Computed values

compound; symmetry; theory; dE_g/dP [meV/GPa]; calculated derivative of the band gap with respect to ln V [eV]; log-log slope of magnetic moment versus volume; hydrostatic bulk modulus [GPa]
CoMg6O8; Fm-3m; r2SCAN+U; 7.9; -1.22; 0.83; 154